Ag2HgGeSe4 (I-42m), (1 0 0) surface, 14.7 Å thick layer by r²SCAN+D3(BJ) → calculated smallest direct gap 0.797 eV